At the DFT (r2SCAN) level, Sr<sub>3</sub>VPO<sub>8</sub> (R3m, No. 160) shows a density of 4.492 g/cm3, a mean nearest-neighbour distance of 1.821 Å, a unit cell dimension a of 5.502 Å, a c-axis lattice parameter of 20.00 Å and a ⟨d<sub>NN</sub>⟩ (P site, 4-fold coordination) of 1.550 Å. At the DFT (r2SCAN) level, Cs2ZrF6 (P-3m1) shows a density of 4.452 g/cm3, a mean nearest-neighbour distance of 2.259 Å, a unit cell dimension a of 6.397 Å, a c-axis lattice parameter of 4.958 Å and a ⟨d<sub>NN</sub>⟩ (Zr site, 6-fold coordination) of 2.022 Å. In experiments on it, a = 6.41, c = 5.01 Å (K2GeF6 type). According to DFT (r2SCAN), Co<sub>4</sub>Al<sub>4</sub>SiGe (C2/m, No. 12) has a density of 5.702 g/cm3, a mean nearest-neighbour distance of 2.379 Å, a unit cell dimension a of 11.91 Å, a lattice parameter b of 3.901 Å, a c-axis lattice parameter of 6.766 Å and an interaxial angle β in the conventional cell of 124.6 degrees. At the DFT (r2SCAN) level, Ag<sub>2</sub>In<sub>2</sub>Zr<sub>2</sub>Te<sub>5</sub>Se (Pm, No. 6) shows a density of 6.320 g/cm3, a mean nearest-neighbour distance of 2.889 Å, a unit cell dimension a of 8.936 Å, a lattice parameter b of 4.142 Å, a c-axis lattice parameter of 9.994 Å and an interaxial angle β in the conventional cell of 107.2 degrees. According to DFT (r2SCAN), Nb<sub>2</sub>MoAu<sub>2</sub> (I4/mmm, No. 139) has a density of 13.09 g/cm3, a mean nearest-neighbour distance of 2.809 Å, a unit cell dimension a of 3.345 Å, a c-axis lattice parameter of 15.32 Å and a ⟨d<sub>NN</sub>⟩ (Mo site, 14-fold coordination) of 2.990 Å. According to DFT (r2SCAN), PdIrGeSi (P4mm, No. 99) has a density of 11.10 g/cm3, a mean nearest-neighbour distance of 2.583 Å, a unit cell dimension a of 2.891 Å, a c-axis lattice parameter of 7.150 Å and a ⟨d<sub>NN</sub>⟩ (Pd site, 13-fold coordination) of 2.825 Å. According to DFT (r2SCAN), Mg<sub>2</sub>PdAg (Fm-3m, No. 225) has a density of 6.508 g/cm3, a mean nearest-neighbour distance of 2.793 Å, a unit cell dimension a of 6.450 Å and a ⟨d<sub>NN</sub>⟩ (Pd site, 8-fold coordination) of 2.793 Å. According to DFT (r2SCAN), Cd<sub>2</sub>AgGaTe<sub>4</sub> (I-42m, No. 121) has a density of 5.754 g/cm3, a mean nearest-neighbour distance of 2.711 Å, a unit cell dimension a of 6.461 Å, a c-axis lattice parameter of 12.62 Å and a ⟨d<sub>NN</sub>⟩ (Cd site, 4-fold coordination) of 2.832 Å. According to r2SCAN+D3(BJ), Hf<sub>2</sub>NbSe<sub>6</sub> (R-3, No. 148) has a density of 7.123 g/cm3, a mean nearest-neighbour distance of 2.627 Å, a unit cell dimension a of 6.335 Å, a c-axis lattice parameter of 18.59 Å and a ⟨d<sub>NN</sub>⟩ (Nb site, 6-fold coordination) of 2.619 Å. At the DFT (r2SCAN) level, BaLaZn<sub>2</sub>Ga<sub>2</sub> (P-3m1, No. 164) shows a density of 5.892 g/cm3, a mean nearest-neighbour distance of 2.923 Å, a unit cell dimension a of 4.657 Å, a c-axis lattice parameter of 8.201 Å and a ⟨d<sub>NN</sub>⟩ (Ga site, 3-fold coordination) of 2.689 Å. At the DFT (r2SCAN) level, Mg<sub>7</sub>HgO<sub>8</sub> (Pmmm, No. 47) shows a density of 5.157 g/cm3, a mean nearest-neighbour distance of 2.078 Å, a unit cell dimension a of 3.033 Å, a lattice parameter b of 6.128 Å, a c-axis lattice parameter of 8.640 Å and a ⟨d<sub>NN</sub>⟩ (Hg site, 6-fold coordination) of 2.317 Å. According to DFT (r2SCAN), TiRu2Al3 (P4/mmm) has a density of 6.413 g/cm3, a mean nearest-neighbour distance of 2.581 Å, a unit cell dimension a of 3.019 Å, a c-axis lattice parameter of 9.405 Å and a ⟨d<sub>NN</sub>⟩ (Ru site, 8-fold coordination) of 2.562 Å. At the DFT (r2SCAN) level, CuAuIn<sub>2</sub>S<sub>4</sub> (I-4, No. 82) shows a density of 5.675 g/cm3, a mean nearest-neighbour distance of 2.379 Å, a unit cell dimension a of 5.638 Å, a c-axis lattice parameter of 11.39 Å and a ⟨d<sub>NN</sub>⟩ (In site, 4-fold coordination) of 2.494 Å. According to rVV10, Hf<sub>5</sub>InN<sub>4</sub> (Pm, No. 6) has a density of 12.07 g/cm3, a mean nearest-neighbour distance of 2.280 Å, a unit cell dimension a of 5.580 Å, a lattice parameter b of 3.249 Å, a c-axis lattice parameter of 8.302 Å and an interaxial angle β in the conventional cell of 103.6 degrees. At the DFT (r2SCAN) level, FeRh<sub>2</sub>In (R-3m, No. 166) (remark: not the ground state) shows a density of 10.46 g/cm3, a mean nearest-neighbour distance of 2.682 Å, a unit cell dimension a of 4.384 Å, a c-axis lattice parameter of 10.77 Å and a ⟨d<sub>NN</sub>⟩ (Fe site, 8-fold coordination) of 2.687 Å. According to DFT (r2SCAN), A15 Nb<sub>3</sub>Ge (-1.5% uniaxial strain along [110]) has a density of 8.578 g/cm3, a mean nearest-neighbour distance of 2.619 Å, a largest Ge–ligand distance in the first coordination shell of 2.882 Å and an average transverse strain of 0.628 %. In experiments on unstrained Nb3Ge (β-W type, Pm-3n), the density is 8.47 g/cm³ (X-ray density). According to r2SCAN+D3(BJ), HfZrTiSe<sub>6</sub> (Cm, No. 8) has a density of 6.016 g/cm3, a mean nearest-neighbour distance of 2.611 Å, a unit cell dimension a of 13.86 Å, a lattice parameter b of 3.700 Å, a c-axis lattice parameter of 8.876 Å and an interaxial angle β in the conventional cell of 106.3 degrees. At the DFT (PBEsol) level, AuNa<sub>2</sub>Ag (I-4m2, No. 119) shows a density of 7.390 g/cm3, a mean nearest-neighbour distance of 2.947 Å, an average distance from Ag to its 12 nearest neighbors of 3.098 Å and an average distance from Na to its 12 nearest neighbors of 3.098 Å. According to DFT (r2SCAN), D03 Fe<sub>3</sub>Si (-2.4% uniaxial strain along [110]) has a density of 7.259 g/cm3, a mean nearest-neighbour distance of 2.442 Å, a shortest Fe–X distance (X in the first shell) of 2.442 Å, a largest Fe–ligand distance in the first coordination shell of 2.445 Å and an average transverse strain of 1.573 %. When unstrained Fe3Si (D0_3, Fm-3m) is measured, the density is 7.25 g/cm³ (from lattice parameters). At the DFT (r2SCAN) level, Au2ZnGeS4 (I-42m) shows a density of 6.479 g/cm3, a mean nearest-neighbour distance of 2.330 Å, a unit cell dimension a of 5.361 Å, a c-axis lattice parameter of 11.78 Å and a ⟨d<sub>NN</sub>⟩ (Au site, 4-fold coordination) of 2.498 Å. According to DFT (r2SCAN), zinc metaborate (Cccm) has a density of 4.345 g/cm3, a mean nearest-neighbour distance of 1.581 Å, a unit cell dimension a of 4.036 Å, a lattice parameter b of 7.572 Å, a c-axis lattice parameter of 7.552 Å and a ⟨d<sub>NN</sub>⟩ (Zn site, 8-fold coordination) of 2.280 Å. In the lab, ZnB2O4 (phase not stated) shows a density of 4.2 g/cm³ (single crystal). At the DFT (PBEsol) level, PbCrF<sub>6</sub> (R-3, No. 148) shows a density of 5.051 g/cm3, a mean nearest-neighbour distance of 1.905 Å, a c-axis lattice parameter of 14.74 Å and a ⟨d<sub>NN</sub>⟩ (Pb site, 6-fold coordination) of 2.447 Å. According to r2SCAN+rVV10, SnZn3Se2Te2 (R3m) has a density of 5.481 g/cm3, a mean nearest-neighbour distance of 2.568 Å, a unit cell dimension a of 4.111 Å, a c-axis lattice parameter of 45.21 Å and an average Zn-site bond length (first coordination sphere) of 2.800 Å. At the DFT (r2SCAN) level, BaAgO<sub>2</sub> (P4/mmm, No. 123) shows a density of 6.872 g/cm3, a mean nearest-neighbour distance of 2.306 Å, a unit cell dimension a of 4.273 Å, a c-axis lattice parameter of 3.668 Å and an average distance from Ag to its 2 nearest neighbors of 2.137 Å. According to DFT (r2SCAN), HgMg4Se2Te3 (R3m) has a density of 4.476 g/cm3, a mean nearest-neighbour distance of 2.699 Å, a unit cell dimension a of 4.448 Å, a c-axis lattice parameter of 54.47 Å and a ⟨d<sub>NN</sub>⟩ (Mg site, 4-fold coordination) of 2.718 Å. At the DFT (r2SCAN) level, MgCuIn (F-43m, No. 216) shows a density of 5.615 g/cm3, a mean nearest-neighbour distance of 2.690 Å, a unit cell dimension a of 6.212 Å and a ⟨d<sub>NN</sub>⟩ (Cu site, 8-fold coordination) of 2.690 Å. At the DFT (r2SCAN) level, Tl<sub>2</sub>Ga<sub>2</sub>AlAs<sub>5</sub> (I-4m2, No. 119) shows a density of 6.146 g/cm3, a mean nearest-neighbour distance of 2.517 Å, a unit cell dimension a of 4.155 Å, a c-axis lattice parameter of 29.73 Å and a ⟨d<sub>NN</sub>⟩ (Tl site, 4-fold coordination) of 2.672 Å. According to DFT (r2SCAN), Ba<sub>2</sub>Cu<sub>3</sub>O<sub>5</sub> (Cmmm, No. 65) has a density of 6.062 g/cm3, a mean nearest-neighbour distance of 2.076 Å, a unit cell dimension a of 3.980 Å, a lattice parameter b of 19.46 Å, a c-axis lattice parameter of 3.858 Å and an average distance from Ba to its 8 nearest neighbors of 2.774 Å. According to DFT (r2SCAN), Hf<sub>2</sub>Pd<sub>3</sub>Pt<sub>3</sub> (Fmmm, No. 69) has a density of 16.45 g/cm3, a mean nearest-neighbour distance of 2.815 Å, a unit cell dimension a of 7.942 Å, a lattice parameter b of 7.982 Å, a c-axis lattice parameter of 8.036 Å and an average distance from Pd to its 12 nearest neighbors of 2.824 Å. At the DFT (r2SCAN) level, LaAlTa<sub>2</sub>O<sub>8</sub> (P2/m, No. 10) shows a density of 7.380 g/cm3, a mean nearest-neighbour distance of 1.979 Å, a unit cell dimension a of 4.699 Å, a lattice parameter b of 3.142 Å, a c-axis lattice parameter of 9.994 Å and an interaxial angle β in the conventional cell of 90.33 degrees. At the DFT (PBEsol) level, KNa<sub>7</sub>Se<sub>4</sub> (P-43m, No. 215) shows a density of 2.616 g/cm3, a mean nearest-neighbour distance of 2.952 Å, a unit cell dimension a of 6.893 Å, an average distance from Na to its 4 nearest neighbors of 2.972 Å and an average distance from K to its 4 nearest neighbors of 3.085 Å. At the hybrid DFT (HSE06) level, ScInO<sub>3</sub> (P6<sub>3</sub>/mmc, No. 194) shows a density of 5.362 g/cm3, a mean nearest-neighbour distance of 2.105 Å, a unit cell dimension a of 3.474 Å, a c-axis lattice parameter of 12.31 Å and a ⟨d<sub>NN</sub>⟩ (Sc site, 6-fold coordination) of 2.209 Å.